Crystal; Space group; System; Method; Result; observed
triclinic C20 F28 Mg1 N2; P-1; Cu atom occupying a Mg lattice site (Cu_{Mg}); the study of a defect (r2SCAN+rVV10, against HSE06's band edges); defect's formation energy in mid-gap, under the growth that favours it -2.45 eV; -
trigonal Ag1 O6 Te1 V1; P-31c; -; r2SCAN; "density 5.61 g/cm³; energy above competing phases 36 meV/atom; cohesive energy 4.39 eV/atom"; -
rhombohedral C2 Fe1 Mg1 O6; R-3; -; r2SCAN+U; calculated least direct gap 3.35 eV; -
tetragonal Be1 Ga2 S4(102) slab; I-4; -; r2SCAN; surface energy 0.68 J/m²; -
orthorhombic yttrium fluoride; Pnma; -; HSE06; calculated least direct gap 10.26 eV; -
Ca3Ag2Al7; R-3m; (01-12) surface; r2SCAN; work function 3.59 eV; -
tetragonal barium tungstate; -; -; r2SCAN; "density 6.33 g/cm³; energy above competing phases -88 meV/atom; cohesive energy 6.42 eV/atom"; density = 6.35 g/cm³ (tetragonal)
tetragonal As2 Ga4 Ge1 S1; I-42m; -; HSE06; "calculated least direct gap 1.54 eV; calculated band gap with spin-orbit coupling 1.48 eV"; -
orthorhombic Ga1 N1 Nb3; Cmcm; neutral vacancy on the N sublattice (V_{N}); r2SCAN; change of the net moment by a vacancy 0.00 μB; -
monoclinic lithium beryllium silicate(010) slab; Pc; -; r2SCAN; ionization potential 6.60 eV; -
orthorhombic Ge1 O8 Ti3; C222; Ga atom occupying a Ge lattice site (Ga_{Ge}); r2SCAN, against HSE06's band edges; "defect's donor level, below the conduction-band bottom 3.12 eV; defect's acceptor level, above the valence-band top 0.84 eV; defect's deepest level, from the nearer band edge 0.84 eV"; -
triclinic Ni5 Rh6; P-1; -; r2SCAN; "density 10.97 g/cm³; energy above competing phases 34 meV/atom; cohesive energy 5.05 eV/atom; states at Fermi level 1.21 per eV per atom"; -